First-principles data

formula; method; remark; standard potential E° vs. SHE [V]
aqueous half-reaction [Au(H2O)4]³⁺ + 2 e⁻ ⇌ [Au(H2O)2]⁺ + 2 H2O; ωB97M-V/SMD//B3LYP-D4 with no outer waters and a literature proton hydration energy; "this method missed its lab check; the method's mean absolute error on like measurements is 0.49 V"; 2.44